crystal & symmetry & functional & lowest Γ-point phonon frequency excluding acoustic modes (imaginary reported as negative) [cm-1] \\
\hline
NiCuAl$_{2}$ & Fm$\bar{3}$m, cubic & HSE06 hybrid DFT & 138.8 \\